Calculated properties

When MgTlO6Br (P-31c) is calculated with MACE-MPA-0 (machine-learned potential), the ΔE_f is -0.68 eV atom⁻¹.
When Sr3ZrTiRuO9 (Amm2) is calculated with DFT (r2SCAN), the ΔE_f is -3.01 eV atom⁻¹.
When LiBaTeF (P4/nmm) is calculated with PET-MAD-S 1.6+D3(BJ) (machine-learned potential), the ΔE_f is -2.66 eV atom⁻¹.
When LaPt2Ga2 (P4/nmm) is calculated with DFT (r2SCAN), the ΔE_f is -1.08 eV atom⁻¹.
When Cu2PbGeS2Se2 (C2) is calculated with DFT (PBEsol) (remark: doubtful: it relaxed to a cell whose proportions differ from the given one's by over 8%), the ΔE_f is -0.29 eV atom⁻¹.
When Fr2HfH6 (P-3m1) is calculated with hybrid DFT (HSE06), the ΔE_f is -0.12 eV atom⁻¹.
We ran DFT (PBEsol) on CoNi5Cu4 (P4/mmm) and found that its ΔE_f is 0.03 eV atom⁻¹.
When BiAs7Se12 (Pm) is calculated with rev-vdW-DF2 (remark: doubtful: it includes the strain energy of another functional's geometry), the ΔE_f is -0.10 eV atom⁻¹.